Calculated properties

MgYAuGa [F-43m], +2% uniaxial strain along [110], other dimensions held by TM (remark: doubtful) => mean density of states in a window of roughly ±0.2 eV centred on EF 0.340 states/eV per atom
Rb3La3S3Te2Se [Cm, #8] by r²SCAN => ΔEf -2.02 eV per atom